Simulation summary

[SevenNet-l3i5 (machine-learned potential)] CdPb2S3 (Immm, #71): ΔEf = -0.53 eV per atom
[HSE] (10-11) Zn4Cu2Mg surface (R-3m, #166), 10.8 Å film (remark: doubtful: the cells may differ in a second way, such as a distortion that only some of them made, so their differences needn't come from the stated change): average DOS within approximately ±0.2 eV of the Fermi level = 0.259 states/eV per atom